Simulation summary

α-cristobalite SiO2(101) with 4.9 single silanols per nm², band of the O-H stretch of OH bonded to Ga and Hf (one mode per cell) at the reacting site after the step Hf-O-H* + GaMe3 → Hf-O-GaMe2* + CH4 (earlier: HfCl4 binds at O-H and loses Cl as HCl, then H2O replaces the grafted group's Cl with OH, releasing HCl (three times)), 1.6 nm² cell by DFT-PBEsol (remark: the product may have lower forms) → avg. bond length (stretching bonds) 0.968 Å